Simulation summary

| compound | space group | theory | aggregate shear-wave velocity V_S [km/s] | θ_D from the mean sound velocity [K] |
|---|---|---|---|---|
| Rh4As4Te3Se | R3 | r2SCAN | 3.179 | 390.4 |
| LaY2In3Se6 | C2/m | r2SCAN | 2.022 | 216.3 |
| Hf3TiSe8 | P1 | SevenNet-l3i5+D3(BJ) (machine-learned potential) | 1.871 | 224.4 |
| AgAlSTe | Cc | PBEsol | 1.978 | 227.0 |
| Ba3SrSeTe3 | Amm2 | PET-OMAD-S (machine-learned potential) | 1.884 | 184.3 |
| Li6Ce2BiAs3 | Cm | PET-OMat-S (machine-learned potential) | 2.581 | 312.7 |
| La3Pt4Ga4 | Immm | PBEsol | 1.694 | 207.3 |
| Mn4Fe3CoAl4 | I4mm | MACE-MPA-0 (machine-learned potential) | 3.733 | 538.6 |
| Mg4ZnSTe2Se2 | P1 | SevenNet-l3i5 (machine-learned potential) | 2.105 | 231.1 |
| Ta2WB6 | R-3m | MACE-MPA-0 (machine-learned potential) | 3.878 | 610.4 |
| Ga2ScAlO6 | R3 | MACE-MPA-0 (machine-learned potential) | 4.113 | 632.2 |
| In2SnBr2I2 | C2/m | PBEsol | 1.186 | 120.0 |
| Pd4Ag2Au | C2 | EAM (force field) | 1.767 | 238.1 |
| Sr4BiSbO | Cmcm | MACE-MPA-0 (machine-learned potential) | 2.220 | 231.9 |
| LaYCrN4 | P2_1/m | PBEsol | 2.355 | 327.9 |
| Cu3NiV4O14 | P1 | MACE-MPA-0 (machine-learned potential) | 2.636 | 362.9 |
| TaTi3Cu3 | P6mm | EAM (force field) | 2.024 | 274.7 |
| Lu2Sc2HfN4 | Cm | PET-OMat-S (machine-learned potential) | 3.516 | 482.6 |
| Ba3MnSb2O6 | P-3m1 | r2SCAN | 2.694 | 343.4 |
| Ti6AlCdP | P-62c | PET-OMat-S (machine-learned potential) | 2.918 | 379.1 |
| Cs3H2F | Immm | BLYP | 1.516 | 155.8 |
| K6Na6BiSb3 | Cm | PET-OMat-S (machine-learned potential) | 1.715 | 170.2 |
| Al4PN3 | Pm-3m | PBEsol | 6.611 | 992.8 |
| YBiSb4O8BrCl | I4mm | SevenNet-0 (machine-learned potential) | 1.971 | 256.7 |
| TaNbPd6 | P-6m2 | HSE06 | 2.726 | 367.0 |
| Ta3NbPt5 | Imm2 | PET-OMat-S (machine-learned potential) | 1.968 | 258.7 |
| Rh4Cu2Ag3 | Immm | PET-OMAD-S (machine-learned potential) | 2.235 | 310.2 |
| Ta2TiW3Mo10 | Pmmm | EAM (force field) | 3.031 | 400.1 |
| Ag16SiGe | C2/m | PBEsol | 1.577 | 208.6 |
| Mg2Cd2TeS3 | Cm | SOGGA | 1.956 | 222.4 |
| HfZr7Si8 | Cm | PET-MAD-S 1.6 (machine-learned potential) | 3.824 | 484.2 |
| Fe8Ir | I4/mmm | PBEsol | 3.111 | 458.9 |